First-principles data

Q: What does r²SCAN, for its lowest face give for SrCa3Ni13 in R3m?
A: The surface energy γ is 0.27 J/m² and the work function is 2.07 eV.

Task: estimate the r²SCAN, for its lowest face result for LiAsTeO6 in P-31c.
Answer: surface energy γ 0.26 J/m² and ionization potential of the surface 7.89 eV

Task: estimate the r²SCAN, for its lowest face result for Nb13Ba4RbO22 in I4mm.
Answer: surface energy γ 0.32 J/m² and work function 1.30 eV

Q: What does r²SCAN+U, for its lowest face give for Mo4K3O12 in R-3?
A: The surface energy γ is 0.24 J/m² and the ionization potential of the surface is 5.35 eV.